Simulation summary

According to r2SCAN meta-GGA, a neutral O interstitial defect in Na2AgCl3 [I4/mmm, #139] (calculated in a cell of 30 atoms) has a largest shift of a host atom of 0.647 Å. At the mBEEF level, TiVMo2N4 [P3m1, #156] shows a density of states within about 0.4 eV of the Fermi level of 0.504 states/eV per atom. According to HSE06 hybrid DFT, PdAu2Sn2Sb2(110) surface [C2/m, #12] (film 7.9 angstroms in thickness) (remark: doubtful: it includes the strain energy of another functional's geometry) has a surface energy of 0.57 J/m². According to r2SCAN meta-GGA, a neutral Ge vacancy (site 2 of 2) in ordered TiPtGe0.5Si0.5 [R3m, #160] (calculated in a cell of 48 atoms) (remark: doubtful) has a net spin moment of the cell of 0.222 μB and a largest spin moment on one atom of 0.083 μB. According to HSE06 hybrid DFT, cesium hydrosulfide [I4/m, #87] has a theoretical widest gap near the Fermi level of 4.610 eV and a theoretical gap between filled and empty levels of 4.610 eV. According to HSE12, the (100) surface of U3O8 [Cmmm] (3.5 Å film) has a net moment of 0.18 μB per atom. According to rVV10, a neutral O interstitial defect in V2ReMoS8 [Pmm2, #25] (24-atom supercell, elemental reference states) has a defect formation energy of 1.36 eV. According to SevenNet-l3i5 (machine-learned potential), Pb incorporated on the Y sublattice (8-fold site) in Y5Si3 [P6_3/mcm, #193] (on 1 of 30 sublattice sites) has a substitution energy of 1.50 eV. At the PET-OMAD-S (machine-learned potential) level, VPt4 [I4/m, #87] shows a shear modulus (Hill average) of 99.27 GPa, a Young's modulus (Hill average) of 265.9 GPa, an elastic constant C11 of 394.5 GPa, an elastic constant C12 of 196.2 GPa, an elastic constant C13 of 232.6 GPa and an elastic constant C33 of 371.5 GPa. At the PET-OMAD-S (machine-learned potential) level, vanadium incorporated on the Ti sublattice (8-fold site) in hexagonal pentatitanium trisilicide (on 1 of 30 sublattice sites) shows a substitution energy of 0.10 eV. According to SevenNet-0 (machine-learned potential), ordered LiBa0.5Sr0.25Ca0.25P [C2/m, #12] has an energy of formation of -0.97 eV per atom. At the HSE06+D3 level, an atomically thin sheet of LuSbI6 [C2, #5] (1 layer thick) shows a theoretical smallest direct gap of 3.452 eV. According to r²SCAN+rVV10, the (010) surface of CoRhAs2 [P21/m] (7.0 Å film) (remark: doubtful: it includes the strain energy of another functional's geometry) has a surface energy of 1.51 J/m². According to r2SCAN meta-GGA, Sc incorporated on the Cu sublattice in Ba2CuO3 [Immm, #71] (on 1 of 5 sublattice sites) (remark: doubtful: a missing or small moment may come from starting with too little spin, or none) has a density of states within about 0.4 eV of the Fermi level of 0.153 states/eV per atom. At the r2SCAN meta-GGA level, InGaAlSb3 [Amm2] shows a lattice constant a of 16.92 Å, a lattice constant b of 5.854 Å and a lattice constant c of 6.102 Å. According to WC, ordered In0.5Ga1.5Se2Te [Cm, #8] has a theoretical widest gap near the Fermi level of 0.484 eV and a theoretical gap between filled and empty levels of 0.484 eV.